- Bi2Ca5I6Mg2Te [P3m1], (10-19) surface: r²SCAN surface energy per unit area 0.21 J m⁻²
- SrSn2Bi [R-3m], (10-17) surface: r²SCAN surface energy per unit area 0.41 J m⁻²
- Al3O6Re [R-3], (11-23) surface: r²SCAN surface energy per unit area 1.71 J m⁻²
- ordered Ti3In0.5Ga0.5 [Pm-3], (110) surface: GGA-PBEsol surface energy per unit area 2.14 J m⁻²